First-principles data

## Nb8InHgAl2C4 in Imm2
PET-OMat-S (machine-learned potential) results
shear modulus (Hill average): 92.57 GPa
Young's modulus (Hill average): 231.6 GPa
highest zone-centre vibration of the computed cell: 635.1 cm⁻¹
energy of mixing from Nb4HgAlC2 and Nb4InAlC2 in the P-6m2 structure: -1.356 meV/atom
Poisson's ratio (Hill average): 0.251
longitudinal speed of sound in a polycrystal: 5.975 km/s

## La3SiN3O2 in Fmm2, phosphorus-for-oxygen substitution (P_O) (14-fold site), on 1 of 8 sublattice sites
LDA results
remark: doubtful: the moment doesn't fit the electron count, so bands are partly filled on this k-mesh
net spin moment of the cell: 0.567 μB
largest spin moment on one atom: 0.043 μB